First-principles data

Compound	Case	Functional	C_Q(⁶⁹Ga) [MHz]	Electric field gradient asymmetry parameter	Spin density integrated over the atom's Voronoi cell [electrons]	PAW-sphere s spin population of the atom [electrons]	Spin-up minus spin-down p occupation in the atom's PAW sphere [electrons]	Atomic d spin population ρ_d (PAW sphere) [electrons]
GaN (gallium nitride)	S_N-V_Ga pair, charge 0, spin 1, about C1 symmetry, nucleus: Ga with 4 N at 1.93 to 1.95 Å, 1.93 Å from the atom with the most spin	HSE06	9.66	0.59	-0.005	-0.006	-0.011	0.009